Calculated properties

trigonal C$_{2}$TeTh$_{3}$ (P$\bar{3}$m1) (wavelength: 633, thickness: 10) was studied in PBEsol, from the optical spectrum, where its Drude plasma energy ħω_p equals 3.24 eV.